First-principles data

AgAuS (P2_1/m, monoclinic), (100) biaxial strain, ε = -2% by rVV10 => volume 23 Å³ per atom
CoPt2Ni (P-1, triclinic) by DFT-HSE06 => volume 14 Å³ per atom
BaZn2Si2 (P-3m1, trigonal) by PET-OMat-S (machine-learned potential) => volume 24 Å³ per atom
Ge2Si2C (R3m, rhombohedral), (0001) biaxial strain, ε = +1.2% by DFT-PBEsol => volume 17 Å³ per atom